Within MACE-MPA-0 (machine-learned potential), Ti2NbCo4Ge4 in Immm is found to have a bulk modulus of 184 GPa. Within hybrid DFT (HSE06), a neutral vacant platinum site (next to 12 Ni) in MnPt3Ni8 in P2/m (24 atoms/cell) is found to have a density of states within about 0.4 eV of the Fermi level of 0.336 states/eV per atom, a spin polarisation near the Fermi level of -34.36 %, a net spin moment of the cell of 25.14 μB and a largest spin moment on one atom of 4.126 μB. A neutral vacant oxygen site (next to 1 Bi and 2 Cu) in Cu2Bi5O12 in C2/m (vs. pure elements, 38 atoms/cell) was studied in MACE-MPA-0 (machine-learned potential), where its formation energy equals -0.55 eV. A neutral vacant gallium site (site 2 of 2) in GaBP2 in P3m1 (vs. pure elements, 32 atoms/cell) was studied in DFT-PBEsol (remark: doubtful), where its formation energy equals 1.44 eV. Within MACE-MPA-0 (machine-learned potential), a boron dopant on a phosphorus site in ZrIrP in Pnma (1 out of 8) is found to have a substitution energy of 1.09 eV. Within DFT-PBEsol, the (100) surface of Ti4Mo in P21/m (8.9 Å film) is found to have a surface energy of 2.21 J/m2. Within PET-MAD-S 1.6 (machine-learned potential), a copper dopant on a gold site in B11 TiAu in P4/nmm (1 out of 16) is found to have a substitution energy of 0.72 eV. A (110)-oriented surface of ordered Hf0.5Ti1.5CN in P4mm (8.7 Å thick) was studied in DFT (r2SCAN), where its work function equals 3.29 eV. A germanium dopant on a gallium site in ordered YCu2Ga0.5Al1.5 in P-4m2 (1 out of 4) was studied in DFT (LDA) (remark: doubtful: it includes the strain energy of another functional's geometry), where its substitution energy equals -0.07 eV. Within sX-LDA, a (100)-oriented surface of BaSbO2Cl in Cmcm (8.7 Å thick) is found to have an electron affinity of 4.16 eV. The (001) surface of VRh in P2/m (13.0 Å film) was studied in DFT-PBEsol, where its work function equals 4.86 eV. Within MACE-MPA-0 (machine-learned potential), the (010) surface of Mg2HgSe3 in Cc (6.4 Å film) is found to have a surface energy of 0.30 J/m2.